| Crystal | Space group | Case | Theory | Remark | Surface energy [J/m2] |
|---|---|---|---|---|---|
| Sr2Au3In4 | P-62m | (0001) surface | r²SCAN | - | 0.8 |
| Ca3Au | Pnma | (101) surface | r2SCAN+rVV10 | - | 0.7 |
| ordered Ga0.5Al0.5O | R-3m, No. 166 | (0001) surface plane | r²SCAN | - | 0.8 |
| Mg3HgTe4 | I-42m | (110) surface | r2SCAN+rVV10 | - | 0.4 |
| DyV2Fe10 | Immm, No. 71 | (011) surface plane | r²SCAN | - | 2.2 |
| Fe4Zn | R-3m | (11-23) surface | r²SCAN | - | 2.3 |
| SrAuGa | P213 | (211) surface | r²SCAN | - | 0.8 |
| TmCuTe2 | P3m1 | (0001) surface | r²SCAN | may be polar | 0.2 |
| Bi3InSe6 | R3m, No. 160 | (11-20) surface plane | r2SCAN+rVV10 | - | 0.6 |
| MgZnS2 | Pna21 | (320) surface | r2SCAN+rVV10 | - | 0.7 |
| Nb6AlSn | Pm-3, No. 200 | (221) surface plane | r²SCAN | - | 2.1 |
| SrPdAu4 | P-6m2, No. 187 | (20-21) surface plane | r²SCAN | - | 1.0 |
| LiAlS2 | Pna21 | (120) surface | r²SCAN | - | 0.7 |
| Fe2GeSi | P4/mmm | (110) surface, no spin | r²SCAN | - | 1.4 |
| ZnIn2SnSb4 | I-42m, No. 121 | (102) surface plane | r2SCAN+rVV10 | - | 0.6 |
| MgCoNi | Imma, No. 74 | (112) surface plane | r²SCAN | - | 1.9 |
| Tm5Rh4Ge10 | P4/mbm, No. 127 | (100) surface plane | r²SCAN | - | 1.4 |
| La2Pd2Al | C2/c, No. 15 | (110) surface plane | r²SCAN | - | 1.0 |
| RbTbTe2 | R-3m, No. 166 | (0001) surface plane | r²SCAN | - | 0.4 |
| Mn6RhPt | P4/mmm | (001) surface | r²SCAN | - | 1.8 |
| Zr3GaC | Cmcm, No. 63 | (010) surface plane | r²SCAN | - | 1.9 |
| RbHoBr4 | C2/c | (130) surface | r2SCAN+rVV10 | perhaps lowered by a distortion | 0.1 |
| HgWN2 | P6_3/mmc, No. 194 | (10-13) surface plane | r²SCAN | perhaps lowered by a distortion | 0.4 |
| VWNi6 | P4/mmm, No. 123 | (113) surface plane | r²SCAN | - | 2.8 |